We ran r2SCAN+rVV10 on a single W adatom on Cu(111) under 1.5% of biaxial compression (remark: this method missed its lab check on metal adatoms) and found that its E_ads (vs. isolated atom, negative = bound) is -3.119 eV.
We ran r2SCAN+rVV10 on a single Ru atom adsorbed on a pseudomorphic Au single layer on Ru(0001) (remark: this method missed its lab check on metal adatoms; the added element's arrangement is assumed) and found that its E_ads (vs. isolated atom, negative = bound) is -2.820 eV.